* Al5As3Se2S (space group Pmm2, no. 25), carriers: both: PBEsol, with HSE06's band energies ambipolar charge-carrier mobility (μ_amb) 110 cm²/Vs
* sphalerite zinc telluride: PBEsol, with HSE06's band energies ambipolar charge-carrier mobility (μ_amb) 269 cm²/Vs